DFT results

The (100) surface of BaSrZr2O6 (space group I-42m) (8.7 Å film) was studied in PBE0@PBE, where its ionization potential (IP) equals 7.3 eV.
a Li3CuCl4(11-20) slab (space group #160) (slab thickness = 7.6 Å) was studied in HISS, where its ionization potential (IP) equals 6.8 eV.